Computed values

Crystal & Symmetry & Case & Method & Remark & Relaxed work of separation (both faces together, for the lowest structure found in r2SCAN) [J/m²] \\
\hline
AuAl2 & Fm-3m & cleavage on the (100) plane, fluorite-type structure, with a stepped cut in a cell of 4.25 × 8.49 Å & r²SCAN+rVV10 on r²SCAN geometries & not checked against measurements & 3.51 \\